Simulation summary

At the r2SCAN meta-GGA level, CrPd5Sb (#123) shows a ρλ product along the least favorable axis of 17.0 ×10⁻¹⁶ Ω m².
At the r2SCAN+rVV10 level, Pt2TiS6 (C2/m) shows a CBM effective mass of 0.69 m_0.
At the r2SCAN+U level, NbVO4 (#15) shows a V_zz(Nb) of -12.1 ×10²¹ V/m², an electric field gradient asymmetry η at the niobium nucleus of 0.61, an unsigned quadrupole coupling constant (QCC) of Nb of 93.5 MHz, a highest zero-field quadrupole resonance frequency of the Nb nuclei of 15.1 MHz, a V_zz(V) of -7.59 ×10²¹ V/m² and an electric field gradient asymmetry η at the vanadium nucleus of 0.50.
According to r2SCAN+rVV10, Cs4Na2BiP (#187) has an E_hull of 44 meV per atom, an atomization energy per atom of 1.87 eV per atom, a calculated density of 4.08 g/cc and a formation energy E_f calculated with spin–orbit coupling (SOC) of -0.437 eV per atom.
According to r2SCAN shifted to the HSE06 gap, Ta2Ir2SnSi (#6) has a static refractive index n(0) of 3.89, an electronic contribution to the dielectric constant of 15.1, a real part of the complex refractive index at 589 nm of 4.70, a birefringence in the long-wavelength limit of 0.013, a birefringence Δn at 589 nm of 0.054 and a direct absorption onset at α = 1 μm⁻¹ of 2.15 eV.
According to r2SCAN meta-GGA, LaSc2Mg (Immm) has a bulk modulus B of 40 GPa.
According to r2SCAN meta-GGA, Zr3Pd2Al4 (#12) has a plasma frequency ω_p of 2.96 eV, an rms band velocity at the Fermi level of 3.01 ×10⁵ m/s, a resistivity–mean free path product (ρλ) of 18.1 ×10⁻¹⁶ Ω m², a lowest plasma frequency ω_p of 2.53 eV, a maximum plasma energy ħω_p of 3.53 eV and a ρλ along the most favorable axis of 12.9 ×10⁻¹⁶ Ω m².
According to r2SCAN+rVV10, C10H7Fe2NO7Se2 (P-1) has an E_hull of 276 meV per atom, an atomization energy per atom of 5.07 eV per atom and a calculated density of 2.37 g/cc.
At the r2SCAN meta-GGA level, Ba2In2O5 (barium indium oxide) (#123) shows an energy separation between the two highest valence bands of 0.02 eV.
According to r2SCAN meta-GGA, ScHfGa4 (#71) has an unsigned quadrupole coupling constant (QCC) of Hf of 1089 MHz, a highest zero-field quadrupole resonance frequency of the Hf nuclei of 229 MHz, a V_zz(Ga) of 3.25 ×10²¹ V/m², an electric field gradient asymmetry η at the gallium nucleus of 0.04, an unsigned quadrupole coupling constant (QCC) of Ga of 13.4 MHz and a highest zero-field quadrupole resonance frequency of the Ga nuclei of 6.71 MHz.
According to r2SCAN meta-GGA, CrCu4Sn (#216) has an abs. cross section per particle volume (small sphere in water, 400–700 nm) of 14 μm²/μm³ and an abs. cross section per particle volume (small sphere in water, 700–1350 nm) of 3.1 μm²/μm³.
According to r2SCAN+rVV10, RbPaI2Br8 (#2) has a calculated E_g^dir (with SOC) of 1.36 eV.
At the r2SCAN+rVV10 level, Ag2Al2Te3S (C2) shows a V_zz(S) of -5.23 ×10²¹ V/m², an electric field gradient asymmetry η at the sulfur nucleus of 0.69, an unsigned quadrupole coupling constant (QCC) of S of 8.77 MHz and a highest zero-field quadrupole resonance frequency of the S nuclei of 4.72 MHz.
At the r2SCAN with spin–orbit coupling level, YNb(PO4)2(SO4) (#9) shows a hole-band spin splitting of 0.00 meV and a spin splitting Δ_CB of 0.00 meV.
At the r2SCAN+rVV10 level, Tl2PaSb2S6 (#12) shows a magnitude of m_s(Pa) with SOC of 0.81 μB and a total spin moment (SOC included) of 0.92 μB per formula unit.
At the r2SCAN+U level, CrVMo2O6 (#146) shows a first-order pressure coefficient of the electronic gap of 0.2 meV/GPa, a calculated V(dE_g/dV) of -0.04 eV, a calculated change in the smallest direct energy gap per unit volumetric strain of 0.01 eV, a volume scaling exponent of the magnetic moment of 0.36 and a bulk modulus under hydrostatic loading of 209 GPa.